amorphous TiO2 with 4.1 OH/nm², HfCl4 adsorbed on a full inhibitor layer of trimethoxy(propyl)silane (bound by Si(nPr)(OMe)3 + H* → SiC5H13O2* + CH4O; 2.0 per nm²), supercell area of 1.46 nm²; rev-vdW-DF2//r2SCAN+rVV10 (remark: not checked against measurements; it binds more strongly between the inhibitors; one patch of a glass that a learned potential made); non-dissociative adsorption energy (negative if bound) -1.22 eV
amorphous In-Ga-Zn-O (In:Ga:Zn = 4:1:1), O atom (bonded to 2 In, 1 Ga and 1 Zn; 2.78 Å from the defect) at an O vacancy holding two H (charge 0; as two H on metals; the missing O was bonded to 3 In and 1 Ga; nearest metals In at 2.2 Å, In at 2.2 Å, In at 2.2 Å, Ga at 2.3 Å and In at 3.1 Å); DFT-r2SCAN (remark: not checked against measurements; a learned potential made the glass; with the core hole its sign may differ); initial-state O 1s binding energy relative to the average for oxygen in the defect-free film 0.36 eV; initial-state O 1s core-level shift (CLS) from the same atom's binding energy in the pristine structure 0.38 eV
pair of neutral Li and Zn atoms in vacuum, lowest-energy electronic solution found; scalar-relativistic r2SCAN; energy of the next electron configuration found above the lowest at 0.15 Å separation 0.92 eV; energy of the next electron configuration found above the lowest at 0.2 Å separation 0.58 eV; energy of the next electron configuration found above the lowest at 0.25 Å separation 0.42 eV; energy of the next electron configuration found above the lowest at 0.3 Å separation 0.38 eV; energy of the next electron configuration found above the lowest at 0.35 Å separation 0.38 eV; energy of the next electron configuration found above the lowest at 0.4 Å separation 0.37 eV
Li2BaSi in Pmmn, r2SCAN structure, axes a < c < b; DFT-r2SCAN (remark: its Fermi surface is small, so slight doping could change this greatly); specific Sharvin conductance, (001) plane 0.0266 ×10¹⁵ S/m²; specific Sharvin conductance, (100) plane 0.0440 ×10¹⁵ S/m²; specific Sharvin conductance, (010) plane 0.0254 ×10¹⁵ S/m²; specific Sharvin conductance, (110) plane 0.0399 ×10¹⁵ S/m²; specific Sharvin conductance, (101) plane 0.0405 ×10¹⁵ S/m²; specific Sharvin conductance, (011) plane 0.0309 ×10¹⁵ S/m²
pair of bare Mo(110) and, as its reference, amorphous SiO2 with 4.1 OH/nm², initial uptake of MoCl5 after the inhibitor pinacolborane (100 Pa; a full layer wherever it stays), p_precursor = 10 Pa; transition-state theory on rev-vdW-DF2//r2SCAN+rVV10 (no better than guessing on published processes) (remark: this method missed its lab check on sticking probabilities; first steps on ideal surfaces, not a film's selectivity; one patch of a glass that a learned potential made; the slab has a lower form; this approach missed its lab check on selectivity; uptake on Mo(110) is rough; uptake on SiO2 is rough); log10 of the relative uptake rate on Mo(110) versus SiO2 at 400 °C -3.4
the aqueous reaction Br2 + SiH2(SiH3)2 → SiH3Br + SiH2Br(SiH3), undissociated molecules at 1 mol/L in pure water, no explicit solvent; ωB97M-V/SMD//B3LYP-D4 (remark: checked against only a few measurements); free energy of reaction ΔGr (T = 25 °C) -273.4 kJ mol⁻¹; electronic reaction energy -274.1 kJ mol⁻¹
gaseous NiOF, name: fluorooxonickel; PBE0-D3(BJ)//ωB97X-D3(BJ) (remark: the doublet is spin-contaminated, so the true gap may differ much); electronic energy of the doublet relative to the quartet 0.37 eV
the first transition state in the aqueous cleavage of the Si-Si bond of SiF-Si across the dimer of a nine-atom cage cut from Si(100) and capped with H (a cluster model of silicon) by HF2⁻, 3 further explicit waters, etchant at 1 mol/L, associative path; at this point: Si-F forms; ωB97M-V/SMD//B3LYP-D4; Wiberg bond index (WBI) for the Si-Si bond to the departing group 0.93; net atomic charge of the silicon centre from intrinsic atomic orbitals 0.70 e; intrinsic atomic orbital (IAO) charge of the departing silicon 0.03 e; Wiberg bond index of the forming Si–F bond 0.15
the gas-phase dissociative electron attachment e⁻ + n-C5H12 → CH3CH2CHCH2CH3⁻ + H, parent molecule: pentane; B2GP-PLYP-D3(BJ)//ωB97X-D3(BJ) (remark: not checked against measurements); thermodynamic threshold (T = 0 K) 4.20 eV
Al3Sc in No. 221, Mg substituting for Sc at the (111) superlattice intrinsic stacking fault (SISF), fault vector 1/3[-1-12]; PBEsol on r2SCAN geometries (remark: not checked against measurements); segregation energy at the site closest to the fault plane (negative = bound) -0.268 eV
bare α-quartz SiO2(0001), closed by siloxane bridges, band of the symmetric C-H stretch of CH2 bonded to C and N (mixed with the antisymmetric C-H stretch of CH3 bonded to C; the higher in wavenumber of 2 such; one mode per cell) at the reacting site after the step Hf(NEtMe)4 → Hf(NEtMe)3* + NEtMe*, simulation cell of 1.4 nm²; r2SCAN+rVV10 (remark: such values missed their lab check in r2SCAN+rVV10; the product may have lower forms); harmonic vibrational frequency 3113 1/cm; Morse-corrected vibrational frequency 2987 1/cm; harmonic wavenumber with deuterium substituted for hydrogen 2264 1/cm
Si(100)-(2×1), with one Cl on each dimer atom, etch step (*Si)2(*SiCl)Si• + CF4(g) → (*Si)2(*SiCl)SiF + CF3(g) (the dangling bond taking F from CF4), 1.18 nm² cell; transition-state theory on rev-vdW-DF2//r2SCAN+rVV10 (remark: r2SCAN+rVV10 missed its lab check on barriers; semilocal DFT tends to lower or remove radicals' barriers); log10 of the rate of passage through the TS in s⁻¹ per free site from the gas-phase reactant at 1 Torr and 25 °C -9.9; log10 of the rate of passage through the TS in s⁻¹ per free site from the gas-phase reactant at 1 Torr and 250 °C -4.1; log10 of the rate of passage through the TS in s⁻¹ per free site from the gas-phase reactant at 1 Torr and 600 °C -0.8; log₁₀ of the surface reaction rate constant k (s⁻¹) from the adsorbed state at 25 °C -1.9; log₁₀ of the surface reaction rate constant k (s⁻¹) from the adsorbed state at 250 °C 4.5